Computed values

Formula & Space group & Functional & Remark & Polycrystalline longitudinal elastic wave velocity v$_{l}$ [km/s] & Shear sound speed (polycrystalline) [km/s] & Debye temperature Θ$_{D}$ from the average sound velocity [K] \\
\hline
Ba2CaMgCd2P2As2 & Cm & GGA-PBEsol & - & 4.264 & 2.468 & 277.4 \\
Cu$_{2}$I$_{4}$BrCl & Pm & GGA-PBEsol & - & 2.443 & 1.363 & 145.0 \\
TaNb$_{2}$WMo$_{4}$ & P2/m & GGA-PBEsol & - & 5.697 & 2.940 & 388.1 \\
TaW2Mo & Fm-3m & EAM (force field) & - & 5.108 & 2.739 & 359.3 \\
MnFe$_{2}$Ni$_{3}$ & C2/m & GGA-PBEsol & doubtful & 6.285 & 3.276 & 496.0 \\
Al$_{2}$GaInB$_{2}$P$_{6}$ & P1 & r²SCAN & - & 7.378 & 4.358 & 549.5 \\
Sc$_{5}$GeSeS$_{4}$ & C2/m & GGA-PBEsol & - & 6.302 & 3.765 & 461.0 \\
Cu2AgAuGa4O8 & C2/m & GGA-PBEsol & - & 5.662 & 2.801 & 415.9 \\
Cd$_{6}$Se$_{4}$TeS & C222 & GGA-PBEsol & doubtful: it relaxed to a cell whose proportions differ from the given one's by over 8% & 3.590 & 1.655 & 181.7 \\
B3AlNAsP2 & Pm & GFN1-xTB (tight binding) & - & 8.578 & 5.077 & 724.1 \\
HfFe2Al & Immm & GGA-PBEsol & - & 5.703 & 3.210 & 450.2 \\
Sn$_{7}$Si$_{5}$ & Cm & PET-OMat-S (machine-learned potential) & - & 4.171 & 2.361 & 246.4 \\
Cs$_{4}$Mg$_{2}$Cd$_{2}$SbAs$_{3}$ & Fmm2 & GGA-PBEsol & - & 2.780 & 1.673 & 174.1 \\
Ta$_{3}$Cu$_{2}$AuZn$_{6}$ & Cmmm & GGA-PBEsol & - & 4.460 & 2.287 & 313.2 \\
Nb2VMo & Fm-3m & SevenNet-0 (machine-learned potential) & - & 5.373 & 1.869 & 248.5 \\
Ta2RuCoNi4 & Cmmm & GGA-PBEsol & - & 5.777 & 3.140 & 452.5 \\
In$_{3}$AlGa$_{2}$As$_{3}$Sb$_{3}$ & P31m & SevenNet-l3i5 (machine-learned potential) & - & 3.726 & 1.958 & 210.4 \\
Y$_{2}$CoZn & Fm-3m & MACE-MPA-0 (machine-learned potential) & - & 4.404 & 2.318 & 281.1 \\
PbBiSbO$_{6}$ & P312 & GGA-PBEsol & - & 4.363 & 2.276 & 305.2 \\
Pd$_{4}$Ag$_{2}$Hg & Immm & GGA-PBEsol & - & 4.195 & 1.934 & 258.6 \\
CsKCdPbO$_{4}$ & P2/m & GGA-PBEsol & - & 4.170 & 2.135 & 278.3 \\
Ir$_{2}$Pd$_{2}$CoNi$_{3}$Si$_{4}$ & Fmm2 & GGA-PBEsol & - & 5.616 & 2.637 & 383.6 \\
VWCr$_{2}$ & Fm-3m & MACE-MPA-0 (machine-learned potential) & - & 6.558 & 3.093 & 437.7 \\
La$_{2}$BiSbO$_{4}$Te$_{2}$ & Amm2 & GGA-PBEsol & - & 3.950 & 2.130 & 260.3 \\
Fe$_{3}$Ni$_{7}$ & C2/m & GGA-PBEsol & - & 6.322 & 3.414 & 515.6 \\
NpRh$_{3}$ & R-3m & MACE-MPA-0 (machine-learned potential) & - & 4.684 & 2.226 & 293.8 \\
RbKN$_{6}$ & I422 & GGA-PBEsol & - & 3.802 & 2.114 & 270.9 \\
TaPtAl & F-43m & HSE06 & - & 5.085 & 2.749 & 347.2 \\
Na$_{2}$ScSbSeS$_{3}$ & Pm & GGA-PBEsol & - & 4.884 & 2.851 & 337.1 \\
Hf$_{5}$Nb$_{3}$In$_{4}$ & Cm & GGA-PBEsol & doubtful: it relaxed to a cell whose proportions differ from the given one's by over 8% & 4.058 & 1.966 & 242.0 \\
Al$_{6}$AsSb$_{5}$ & C2 & GGA-PBEsol & - & 4.814 & 2.696 & 294.2 \\
K2PtCl6-type Rb$_{2}$TiCl$_{6}$ & - & r²SCAN & - & 3.048 & 1.710 & 187.5 \\